First-principles data

compound & case & functional & remark & C33 at fixed internal atomic coordinates [GPa] \\
\hline
Ca and Si co-doped wurtzite AlN (25% and 25% of cation sites, respectively) & single-domain, fully relaxed Al24Ca12Si12N48 supercell, one special quasi-random structure & r2SCAN+rVV10 & - & 405 \\
Ce-substituted Pca2₁ HfO2, 37.5% of cation sites & no applied stress, random alloy modelled by one Hf20Ce12O64 SQS, single-domain, axis convention: 1 the longest axis, 3 parallel to P on the fluorite-referenced branch & r2SCAN+rVV10 & the polar phase is strongly distorted & 416 \\
Ti-substituted Pca2₁ HfO2, 12.5% of cation sites & no applied stress, random alloy modelled by one Hf28Ti4O64 SQS, single-domain, axis convention: 1 the longest axis, 3 parallel to P on the fluorite-referenced branch & r2SCAN+rVV10 & - & 456 \\
Si-substituted Pca2₁ HfO2, 6.25% of cation sites & (001) film, -3% biaxial strain, Hf30Si2O64 SQS cell, single domain, axis 1 = long axis, axis 3 ∥ P (fluorite reference) & r2SCAN+rVV10 & - & 462 \\
polar orthorhombic ZrO2 (No. 29) with 3.12% of the anions replaced by N and 1.56% of the O sites vacant to balance charge & (001) layer strained -2% along both in-plane axes, Zr32O61N2 cell, single ferroelectric domain, long axis labeled 1, polarized along axis 3 relative to the fluorite structure & r2SCAN+rVV10 & - & 443 \\
Ti-substituted Pca2₁ Hf0.5Zr0.5O2, 6.25% of cation sites & (111) film, +3% biaxial strain, Hf15Zr15Ti2O64 SQS cell, single domain, axis 1 = long axis, axis 3 ∥ P (fluorite reference) & r2SCAN+rVV10 & linear only in small strains & 426 \\
Ba-substituted polar orthorhombic Hf0.5Zr0.5O2 with Ba on 6.25% of cation sites and 3.12% of the O sites vacant to compensate it & (001) film, -2% biaxial strain, Hf15Zr15Ba2O62 SQS cell, single domain, axis 1 = long axis, axis 3 ∥ P (fluorite reference) & r2SCAN+rVV10 & - & 418 \\
Mg-substituted polar orthorhombic HfO2 with Mg on 9.38% of cation sites and 4.69% of the O sites vacant to compensate it & no applied stress, random alloy modelled by one Hf29Mg3O61 SQS, single-domain, axis convention: 1 the longest axis, 3 parallel to P on the fluorite-referenced branch & r2SCAN+rVV10 & - & 442 \\
polar orthorhombic (Pca21) HfO2 & (101) film, +3% biaxial strain, single domain, axis 1 = long axis, axis 3 ∥ P (fluorite reference) & r2SCAN+rVV10 & - & 436 \\
Sr-substituted polar orthorhombic Hf0.5Zr0.5O2 with Sr on 3.12% of cation sites and 1.56% of the O sites vacant to compensate it & (001) film, -3% biaxial strain, Zr16Hf15SrO63 SQS cell, single domain, axis 1 = long axis, axis 3 ∥ P (fluorite reference) & r2SCAN+rVV10 & - & 449 \\
Sc-substituted polar orthorhombic Hf0.5Zr0.5O2 with Sc on 18.8% of cation sites and 4.69% of the O sites vacant to compensate it & no applied stress, random alloy modelled by one Hf13Zr13Sc6O61 SQS, single-domain, axis convention: 1 the longest axis, 3 parallel to P on the fluorite-referenced branch & r2SCAN+rVV10 & the polar phase is strongly distorted; a more distorted form of the stress-free polar phase is lower & 450 \\
Ca-substituted polar orthorhombic ZrO2 with Ca on 3.12% of cation sites and 1.56% of the O sites vacant to compensate it & (001) film, -2% biaxial strain, Zr31CaO63 SQS cell, single domain, axis 1 = long axis, axis 3 ∥ P (fluorite reference) & r2SCAN+rVV10 & - & 431 \\